{"formula": "Zn2Cd3SSe4", "sg": "Imm2", "xc": "hybrid DFT (HSE06)", "calculated lowest direct bandgap [eV]": 1.956}